First-principles data

Calculations on ZnTe (F-43m) with Al on 6.25% of the Zn sites (1.1×10²¹ cm⁻³) (periodic array of neutral dopants, at the undoped r2SCAN+rVV10 lattice, no spin-orbit coupling) with LAK on r2SCAN geometries (remark: not checked against measurements) yield a band velocity relative to the undoped band's (corrected for the array's band folding, at the Fermi surface) of 0.99, a spectral weight kept by the unfolded band (at the Fermi surface) of 88 %, a share of the band on Al (at the Fermi surface) of 9.5 % and a share of the band on the replaced atom before doping (at the Fermi surface) of 3.4 %.